compound & space group & theory & magnitude of the lattice energy [kJ mol⁻¹] \\
\hline
PtCOI$_{2}$ & C2/c & r2SCAN+rVV10 & 128.7 \\